First-principles data

We ran PBEsol on HSE06 geometries on a vacancy of N next to interstitial H in wurtzite AlN (P63mc) (charge +1, spin 1/2, about C1 symmetry) (remark: this charge is never the stable one) and found that its net spin magnetization summed over all Al sites is 0.55 electrons, its net spin magnetization summed over all H sites is 0.19 electrons and its net spin magnetization summed over all N sites is 0.26 electrons.

When C at an interstitial site in corundum (Al2O3) (charge +1, spin 1/2, about C1 symmetry) is calculated with DFT-HSE06 (remark: this charge is never the stable one), the net spin magnetization summed over all Al sites is 0.04 electrons, the net spin magnetization summed over all C sites is 0.72 electrons and the net spin magnetization summed over all O sites is 0.24 electrons.